DFT results

crystal; space group; system; theory; ΔH relative to R-3c [meV per atom]
lithium metaniobate (LiNbO3); Cc; P = 12 GPa; MACE-MPA-0 (machine-learned potential); -44.18
yttrium monoaluminate (YAlO3); Imma; P = 2 GPa; GGA-PBEsol; -1.87
scandium sesquioxide (Sc2O3); R-3; P = 4 GPa; AM05; 61.06